First-principles data

Compound; Space group; Case; Method; Remark; Result
Sb2Se2Te; R3m; -; r²SCAN; doubtful: it includes the strain energy of another functional's geometry; energy of formation -0.2 eV per atom
hexagonal ZnWN2; P63mc; -; mBEEF; -; energy of formation -0.3 eV per atom
TiMo2SiN2; P4mm; on the lattice of CrMo2SiN2; BEEF-vdW; -; density of states within about 0.2 eV of the Fermi level 0.884 states/eV per atom
tetragonal LaAlTa2O8; I-4; -; HSE06+BSE; doubtful; "binding energy of the lowest direct exciton 0.687 eV; energy of the lowest bright exciton 4.166 eV; refractive index at 589 nm with excitons 2.196"
monoclinic Cu2SiS3; -; at 2.5 GPa; GGA-PBEsol; -; mean electron mass 0.23 electron masses
MnP-type zirconium monotelluride; Pnma; at 2 GPa; MS-PBEl; -; calculated band gap 0.0 eV
triclinic Zn2In2GaGe; P1; -; r²SCAN; -; volume 20 Å³ per atom
Ag5SbS4; C2/m; +2% uniaxial strain along [100]; r²SCAN; -; "energy relative to the unstrained cell 1.628 meV/atom; uniaxial stress, positive in tension 1.308 GPa"
Cu5Au5Sn2; P2; at 10 GPa; BEEF-vdW; -; density of states within about 0.4 eV of the Fermi level 0.271 states/eV per atom
monoclinic PS; C2/m; -; HSE06+D3(BJ); -; calculated smallest direct gap 1.965 eV
Sc4AgGa2In; R-3m; at 16 GPa; GGA-PBEsol; -; volume 17 Å³ per atom
tetragonal HfAgZn6; P4/mmm; -; PET-MAD-S 1.6 (machine-learned potential); -; lowest optical phonon at the zone centre (negative if imaginary) 83.62 cm⁻¹
tetragonal MgCdRh8Zn4Sn2; I4/mmm; -; HSE; -; volume 15 Å³ per atom
tetragonal GdCo2Ge2; I4/mmm; +3% shear strain between [001] and [100]; GGA-PBEsol; -; net moment 0.0 μB per atom
orthorhombic NbFeIrNi; Pmmm; -; PET-OMat-S (machine-learned potential); -; lowest optical phonon at the zone centre (negative if imaginary) 144.4 cm⁻¹
sanmartinite (zinc tungsten oxide); -; +2% biaxial strain in the (010) plane, other dimensions held; GGA-PBEsol; doubtful: two programs disagree under PBEsol; energy relative to the unstrained cell 9.195 meV/atom
hexagonal Nb4ZnAlC2; P-6m2; -; GGA-PBEsol; -; "reflectance at 589 nm 44.32 %; refractive index at 589 nm 3.428; extinction coefficient at 589 nm 2.240; refractive index at 193 nm 2.294; extinction coefficient at 193 nm 2.378"
trigonal Cs2La2OSe3; P3m1; -; SevenNet-l3i5 (machine-learned potential); -; lowest optical phonon at the zone centre (negative if imaginary) -65.59 cm⁻¹
tetragonal Fe5Co4Ni; P4/mmm; -; MACE-MPA-0 (machine-learned potential); -; "elastic constant C44 137.6 GPa; Poisson's ratio (Hill average) 0.298; longitudinal speed of sound in a polycrystal 6.284 km/s; transverse speed of sound in a polycrystal 3.371 km/s; elastic Debye temperature 493.8 K"
cubic HfSb; P213; -; r2SCAN-L; -; density of states within about 0.2 eV of the Fermi level 0.379 states/eV per atom
tetragonal MgPt2Ni; P4/mmm; spins ferromagnetic; r²SCAN; -; volume 14 Å³ per atom
rhombohedral NbSSe; R3m; -; GFN1-xTB (tight binding); doubtful: it relaxed to a cell whose proportions differ from the given one's by over 8%; volume 17 Å³ per atom
rhombohedral Mg3HgS2Se2; R3m; on the lattice of Cd3HgS2Se2; GW (G₀W₀@r2SCAN); -; calculated smallest direct gap 2.104 eV
monoclinic TaNbSi2P2; Pm; -; GGA-PBEsol; -; "mean distance to the nearest neighbour 2.524 Å; mean distance from the Si site to its first shell of neighbours 2.907 Å"